Calculated properties

compound & symmetry & case & observed & theory & remark & result \\
\hline
CaNb2Pt2 & I4/mmm & - & - & HSE06 hybrid DFT & - & formation enthalpy -0.43 eV/atom \\
MgSnSe$_{2}$ (magnesium tin selenide) & P3m1 & - & - & DFT (PBEsol) & - & formation enthalpy -0.76 eV/atom \\
PbSi$_{3}$Ge$_{4}$ & R3m & - & - & DFT (PBEsol) & - & stiffness matrix element C33 118.3 GPa; stiffness matrix element C44 29.66 GPa; Poisson's ratio (Hill) 0.283; longitudinal wave velocity of the polycrystalline aggregate 4.558 km/s; aggregate shear-wave velocity V$_{S}$ 2.506 km/s; Debye temperature derived from elastic moduli 290.4 K \\
HgCrF$_{6}$ (mercury chromium fluoride) & R-3 & - & - & HSE06 hybrid DFT & without LO-TO splitting & ω$_{max}$(Γ) 640 1/cm \\
Ge$_{2}$Si & P-3m1 & +0.75% biaxial strain in the (0001) plane & - & PBEsol+SOC & - & calculated E$_{g}$ 0.24 eV \\
CaCd$_{2}$Sb$_{2}$ (calcium cadmium antimonide) & P-3m1 & at 2 GPa & - & DFT (PBEsol) & - & calculated lowest direct bandgap 0.395 eV \\
wurtzite beryllium monoxide & P6$_{3}$mc & - & highest zone-centre phonon 1097 cm⁻¹ (bromellite, Raman) & r2SCAN meta-GGA & without LO-TO splitting & ω$_{max}$(Γ) 890 1/cm \\
ZnTl$_{2}$SnAs$_{4}$ (zinc thallium tin arsenide) & I-42m & - & - & HSE06 hybrid DFT & - & calculated E$_{g}$ 0.00 eV \\